Calculated properties

Task: estimate the BEEF-vdW result for the Y-Hf compound Y4Hf3 in I4/mmm.
Answer: density of states within about 0.2 eV of the Fermi level 1.651 states/eV per atom

Task: estimate the BEEF-vdW result for the Sr-Ru-Cu-Zn compound Sr2RuCuZn6 in C2/m ((001) biaxial strain, ε∥ = +3%, ε⊥ = 0).
Answer: density of states within about 0.2 eV of the Fermi level 0.429 states/eV per atom, energy relative to the unstrained cell 11.21 meV/atom and mean in-plane stress, positive in tension 2.570 GPa

Task: estimate the DFT (PBEsol) result for lanthanum tin selenide (La4SnSe3) in I4/mmm ([110] axis strained by -2.25%, remaining dimensions unchanged).
Answer: density of states within about 0.2 eV of the Fermi level 0.433 states/eV per atom, energy relative to the unstrained cell 5.403 meV/atom and uniaxial stress, positive in tension -2.670 GPa

Task: estimate the DFT (r2SCAN) result for titanium vanadium nitride (TiV2N) in P4/nmm (constrained to the ZrV2N lattice).
Answer: density of states within about 0.2 eV of the Fermi level 0.819 states/eV per atom

Q: What does SG4 give for Sc4PtNi2Al in R-3m (-1.5% biaxial strain in the (0001) plane)?
A: The density of states within about 0.2 eV of the Fermi level is 0.689 states/eV per atom, the energy relative to the unstrained cell is 4.946 meV/atom and the mean in-plane stress, positive in tension is -3.091 GPa.

Q: What does DFT (PBEsol) give for palladium iridium germanide (Pd3IrGe4) in C2/m?
A: The density of states within about 0.2 eV of the Fermi level is 0.324 states/eV per atom, the shear modulus (Hill average) is 42.75 GPa, the Young's modulus (Hill average) is 117.2 GPa, the Poisson's ratio (Hill average) is 0.370, the longitudinal speed of sound in a polycrystal is 4.487 km/s and the transverse speed of sound in a polycrystal is 2.036 km/s.

Task: estimate the DFT (LDA) result for chromium vanadium niobium nitride (CrVNbN3) in I4mm (constrained to the CrTiNbN3 lattice).
Answer: density of states within about 0.2 eV of the Fermi level 0.659 states/eV per atom, spin polarisation near the Fermi level -10.64 %, largest spin moment on one atom 1.730 μB, magnetocrystalline anisotropy (positive for an easy axis) 0.017 meV/atom, magnetocrystalline anisotropy per volume (positive for an easy axis) 0.285 MJ/m³ and orbital moment of the most magnetic element -0.035 μB

Task: estimate the r²SCAN-L result for hafnium titanium niobium nitride (HfTiNbN3) in P3m1.
Answer: density of states within about 0.2 eV of the Fermi level 0.393 states/eV per atom

Task: estimate the DFT (PBEsol) result for aluminum vanadium chromium nitride (Al2VCr2N5) in R3m (remark: doubtful: the average over energy may be far from the value at the Fermi level itself, and can even change the other way).
Answer: density of states within about 0.2 eV of the Fermi level 0.269 states/eV per atom

Q: What does DFT (r2SCAN) give for the Co-Ni-Al compound Co2NiAl5 in I4mm (under uniaxial strain of +2.4% in the [100] direction)?
A: The density of states within about 0.2 eV of the Fermi level is 0.450 states/eV per atom, the energy relative to the unstrained cell is 2.197 meV/atom and the uniaxial stress, positive in tension is 3.056 GPa.

Task: estimate the AM05 result for the Hf-Pd-Au compound Hf2Pd3Au4 in C2/m.
Answer: density of states within about 0.2 eV of the Fermi level 0.320 states/eV per atom

Task: estimate the HISS result for the Ta-Ni compound Ta4Ni in I4/m (constrained to the Ta4Pd lattice).
Answer: density of states within about 0.2 eV of the Fermi level 0.801 states/eV per atom